scalar-relativistic PBE0 gives a free pair of neutral oxygen and bismuth atoms (most stable electronic state found, E = 0 for the dissociated atoms) (remark: not checked against measurements; lacks spin-orbit coupling, which matters here) an interaction potential at an internuclear distance of 0.9 Å of 133.0 eV, an interaction potential at an internuclear distance of 1 Å of 83.31 eV, an interaction potential at an internuclear distance of 1.1 Å of 51.26 eV, an interaction potential at an internuclear distance of 1.2 Å of 29.75 eV, an interaction potential at an internuclear distance of 1.3 Å of 16.01 eV and an interaction potential at an internuclear distance of 1.4 Å of 7.421 eV.
scalar-relativistic ωB97M-V gives an isolated pair of neutral Al and V atoms (lowest electronic state found, relative to the separate atoms) (remark: not checked against measurements) an interaction potential at an internuclear distance of 0.15 Å of 10384.4 eV, an interaction potential at an internuclear distance of 0.2 Å of 5932.8 eV, an interaction potential at an internuclear distance of 0.25 Å of 3747.7 eV, an interaction potential at an internuclear distance of 0.3 Å of 2563.1 eV, an interaction potential at an internuclear distance of 0.35 Å of 1761.5 eV and an interaction potential at an internuclear distance of 0.4 Å of 1227.1 eV.
scalar-relativistic r2SCAN gives a free pair of neutral aluminum and rhenium atoms (most stable electronic state found, E = 0 for the dissociated atoms) (remark: not checked against measurements; lacks spin-orbit coupling, which matters here) an interaction potential at an internuclear distance of 1.5 Å of 12.06 eV, an interaction potential at an internuclear distance of 1.6 Å of 7.084 eV, an interaction potential at an internuclear distance of 1.8 Å of 1.427 eV, an interaction potential at an internuclear distance of 2 Å of -0.999 eV and an interaction potential at an internuclear distance of 2.2 Å of -1.780 eV.
scalar-relativistic MP2 predicts that a free pair of neutral palladium and tantalum atoms (most stable electronic state found, E = 0 for the dissociated atoms) (remark: not checked against measurements; lacks spin-orbit coupling, which matters here; less sure, as one determinant describes the pair poorly) has an interaction potential at an internuclear distance of 2 Å of -2.547 eV and an interaction potential at an internuclear distance of 2.2 Å of -2.717 eV.
scalar-relativistic CCSD(T) predicts that a free pair of neutral hydrogen and vanadium atoms (most stable electronic state found, E = 0 for the dissociated atoms) (remark: not checked against measurements) has an interaction potential at an internuclear distance of 1.2 Å of -0.049 eV and an interaction potential at an internuclear distance of 1.3 Å of -1.109 eV.
scalar-relativistic MP2 predicts that a free pair of neutral krypton and bismuth atoms (most stable electronic state found, E = 0 for the dissociated atoms) (remark: not checked against measurements) has an interaction potential at an internuclear distance of 1 Å of 281.6 eV.
scalar-relativistic CCSD(T) predicts that a free pair of neutral phosphorus and rubidium atoms (most stable electronic state found, E = 0 for the dissociated atoms) (remark: not checked against measurements) has an interaction potential at an internuclear distance of 1.8 Å of 5.267 eV, an interaction potential at an internuclear distance of 2 Å of 2.629 eV, an interaction potential at an internuclear distance of 2.2 Å of 1.326 eV, an interaction potential at an internuclear distance of 2.4 Å of 0.226 eV and an interaction potential at an internuclear distance of 2.6 Å of -0.436 eV.
scalar-relativistic Hartree-Fock gives an isolated pair of neutral Na and Ti atoms (lowest electronic state found, relative to the separate atoms) (remark: not checked against measurements) an interaction potential at an internuclear distance of 0.4 Å of 1078.0 eV, an interaction potential at an internuclear distance of 0.45 Å of 770.7 eV, an interaction potential at an internuclear distance of 0.5 Å of 560.1 eV, an interaction potential at an internuclear distance of 0.6 Å of 315.7 eV, an interaction potential at an internuclear distance of 0.7 Å of 194.4 eV and an interaction potential at an internuclear distance of 0.8 Å of 129.2 eV.
scalar-relativistic ωB97M-V predicts that an isolated pair of neutral Ga and Hg atoms (lowest electronic state found, relative to the separate atoms) (remark: not checked against measurements) has an interaction potential at an internuclear distance of 2.4 Å of 0.141 eV and an interaction potential at an internuclear distance of 2.6 Å of -0.111 eV.
scalar-relativistic LDA predicts that a free pair of neutral hydrogen and gallium atoms (most stable electronic state found, E = 0 for the dissociated atoms) (remark: not checked against measurements) has an interaction potential at an internuclear distance of 0.05 Å of 6095.5 eV, an interaction potential at an internuclear distance of 0.07 Å of 3831.4 eV, an interaction potential at an internuclear distance of 0.1 Å of 2254.3 eV, an interaction potential at an internuclear distance of 0.125 Å of 1580.7 eV, an interaction potential at an internuclear distance of 0.15 Å of 1159.9 eV and an interaction potential at an internuclear distance of 0.2 Å of 672.8 eV.
scalar-relativistic MP2 gives a free pair of neutral neon and bromine atoms (most stable electronic state found, E = 0 for the dissociated atoms) (remark: not checked against measurements) an interaction potential at an internuclear distance of 2.8 Å of 0.044 eV.
scalar-relativistic ωB97M-V gives an isolated pair of neutral Xe atoms (lowest electronic state found, relative to the separate atoms) (remark: the same calculation in r2SCAN missed its lab check on noble gases' repulsion below 80 eV) an interaction potential at an internuclear distance of 3.75 Å of 0.041 eV and an interaction potential at an internuclear distance of 4 Å of -0.004 eV.
scalar-relativistic PBE0 gives a free pair of neutral manganese and mercury atoms (most stable electronic state found, E = 0 for the dissociated atoms) (remark: not checked against measurements) an interaction potential at an internuclear distance of 2.2 Å of 1.611 eV, an interaction potential at an internuclear distance of 2.4 Å of 0.681 eV, an interaction potential at an internuclear distance of 2.6 Å of 0.240 eV and an interaction potential at an internuclear distance of 2.8 Å of 0.038 eV.
scalar-relativistic r2SCAN predicts that a free pair of neutral molybdenum and lutetium atoms (most stable electronic state found, E = 0 for the dissociated atoms) (remark: not checked against measurements) has an interaction potential at an internuclear distance of 1.4 Å of 28.68 eV, an interaction potential at an internuclear distance of 1.5 Å of 16.87 eV, an interaction potential at an internuclear distance of 1.6 Å of 9.653 eV, an interaction potential at an internuclear distance of 1.8 Å of 2.410 eV, an interaction potential at an internuclear distance of 2 Å of -0.294 eV and an interaction potential at an internuclear distance of 2.2 Å of -1.132 eV.
scalar-relativistic ωB97M-V gives an isolated pair of neutral B and Ba atoms (lowest electronic state found, relative to the separate atoms) (remark: not checked against measurements) an interaction potential at an internuclear distance of 0.45 Å of 818.2 eV, an interaction potential at an internuclear distance of 0.5 Å of 615.1 eV, an interaction potential at an internuclear distance of 0.6 Å of 358.2 eV, an interaction potential at an internuclear distance of 0.7 Å of 220.0 eV, an interaction potential at an internuclear distance of 0.8 Å of 142.5 eV and an interaction potential at an internuclear distance of 0.9 Å of 95.13 eV.
scalar-relativistic CCSD(T) predicts that an isolated pair of neutral Sr and Re atoms (lowest electronic state found, relative to the separate atoms) (remark: not checked against measurements; lacks spin-orbit coupling, which matters here) has an interaction potential at an internuclear distance of 1.1 Å of 144.6 eV, an interaction potential at an internuclear distance of 1.2 Å of 92.44 eV, an interaction potential at an internuclear distance of 1.3 Å of 59.70 eV, an interaction potential at an internuclear distance of 1.4 Å of 38.39 eV, an interaction potential at an internuclear distance of 1.5 Å of 24.52 eV and an interaction potential at an internuclear distance of 1.6 Å of 15.63 eV.
scalar-relativistic MP2 predicts that a free pair of neutral magnesium and silver atoms (most stable electronic state found, E = 0 for the dissociated atoms) (remark: not checked against measurements) has an interaction potential at an internuclear distance of 0.2 Å of 10233.3 eV, an interaction potential at an internuclear distance of 0.25 Å of 6280.8 eV, an interaction potential at an internuclear distance of 0.3 Å of 4128.8 eV, an interaction potential at an internuclear distance of 0.35 Å of 2876.4 eV, an interaction potential at an internuclear distance of 0.4 Å of 2061.7 eV and an interaction potential at an internuclear distance of 0.45 Å of 1485.3 eV.
scalar-relativistic CCSD(T) predicts that a free pair of neutral silicon and bismuth atoms (most stable electronic state found, E = 0 for the dissociated atoms) (remark: not checked against measurements; lacks spin-orbit coupling, which matters here) has an interaction potential at an internuclear distance of 1.6 Å of 11.06 eV, an interaction potential at an internuclear distance of 1.8 Å of 2.935 eV, an interaction potential at an internuclear distance of 2 Å of -0.726 eV and an interaction potential at an internuclear distance of 2.2 Å of -2.083 eV.
scalar-relativistic LDA gives an isolated pair of neutral Co and W atoms (lowest electronic state found, relative to the separate atoms) (remark: not checked against measurements) an interaction potential at an internuclear distance of 0.3 Å of 10854.8 eV, an interaction potential at an internuclear distance of 0.35 Å of 7165.9 eV, an interaction potential at an internuclear distance of 0.4 Å of 4828.2 eV, an interaction potential at an internuclear distance of 0.45 Å of 3356.2 eV, an interaction potential at an internuclear distance of 0.5 Å of 2399.3 eV and an interaction potential at an internuclear distance of 0.6 Å of 1283.3 eV.
scalar-relativistic ωB97M-V predicts that an isolated pair of neutral H and As atoms (lowest electronic state found, relative to the separate atoms) (remark: not checked against measurements) has an interaction potential at an internuclear distance of 1.2 Å of -1.374 eV and an interaction potential at an internuclear distance of 1.3 Å of -2.308 eV.
scalar-relativistic PBE0 gives an isolated pair of neutral He and Cd atoms (lowest electronic state found, relative to the separate atoms) (remark: not checked against measurements) an interaction potential at an internuclear distance of 0.3 Å of 847.8 eV, an interaction potential at an internuclear distance of 0.35 Å of 585.2 eV, an interaction potential at an internuclear distance of 0.4 Å of 412.3 eV, an interaction potential at an internuclear distance of 0.45 Å of 297.1 eV, an interaction potential at an internuclear distance of 0.5 Å of 219.1 eV and an interaction potential at an internuclear distance of 0.6 Å of 127.0 eV.
scalar-relativistic CCSD(T) predicts that a free pair of neutral palladium and silver atoms (most stable electronic state found, E = 0 for the dissociated atoms) (remark: not checked against measurements) has an interaction potential at an internuclear distance of 1 Å of 229.3 eV, an interaction potential at an internuclear distance of 1.1 Å of 148.5 eV, an interaction potential at an internuclear distance of 1.2 Å of 97.52 eV, an interaction potential at an internuclear distance of 1.3 Å of 63.04 eV, an interaction potential at an internuclear distance of 1.5 Å of 26.12 eV and an interaction potential at an internuclear distance of 1.6 Å of 16.43 eV.
scalar-relativistic MP2 predicts that an isolated pair of neutral Be and Co atoms (lowest electronic state found, relative to the separate atoms) (remark: not checked against measurements; less sure, as one determinant describes the pair poorly; far from CCSD(T), as second order isn't enough) has an interaction potential at an internuclear distance of 1.6 Å of -0.829 eV.
scalar-relativistic r2SCAN predicts that a free pair of neutral neon and chromium atoms (most stable electronic state found, E = 0 for the dissociated atoms) (remark: not checked against measurements) has an interaction potential at an internuclear distance of 0.4 Å of 1014.2 eV, an interaction potential at an internuclear distance of 0.45 Å of 713.7 eV, an interaction potential at an internuclear distance of 0.5 Å of 510.6 eV, an interaction potential at an internuclear distance of 0.6 Å of 278.3 eV, an interaction potential at an internuclear distance of 0.7 Å of 165.6 eV and an interaction potential at an internuclear distance of 0.8 Å of 106.5 eV.